Task: estimate the GW (G0W0@PBE) result for ordered Si0.5Ge0.25Sn0.25 (space group P-4m2) (ε = -3% along [001], all other strain components zero).
Answer: computed E_g^dir 0.488 eV

Q: What does PET-MAD-S 1.6 (machine-learned potential) give for InGa2Bi3 (space group P3m1)?
A: The lowest zone-center optical phonon frequency (negative if imaginary) is 29.89 cm⁻¹.

Task: estimate the DFT-PBE result for Al2CS (space group R3m) (-3% biaxial strain in the (0001) plane).
Answer: mean atomic volume 15.0 Å^3/atom

Q: What does DFT-PBEsol give for a nanosheet of SnGeS2Se2 (remark: doubtful)?
A: The E_vac − E_VBM is 6.07 eV.

Q: What does DFT (LDA) give for ScAlO3 (space group C2/m)?
A: The D_calc is 3.945 g/cm³, the mean nearest-neighbour distance is 1.898 Å, the lattice parameter along the a axis is 10.86 Å, the cell length b is 2.964 Å, the c lattice constant is 6.497 Å and the lattice parameter β (conventional cell) is 105.0 °.
As measured, ScAlO3 (perovskite, Pnma) has a density of 4.28 g/cm³.

Task: estimate the DFT (LDA) result for RuO2 (space group P42/mnm) (+2% biaxial strain in the (001) plane, other dimensions held).
Answer: N(E) within ~0.2 eV of E_F 0.600 states/eV per atom, strain-induced change in total energy 15.61 meV/atom and mean in-plane stress σ_∥ (positive = tensile) 11.66 GPa

Task: estimate the DFT (LDA) result for a sheet of BN.
Answer: lowest zone-center optical phonon frequency (negative if imaginary) 819.9 cm⁻¹

Q: What does DFT-PBE give for SnSi2Ge3 (space group Imm2) (biaxial ε_∥ = -2.4%, (001) plane)?
A: The strain-induced change in total energy is 11.18 meV/atom and the mean in-plane stress σ_∥ (positive = tensile) is -3.115 GPa.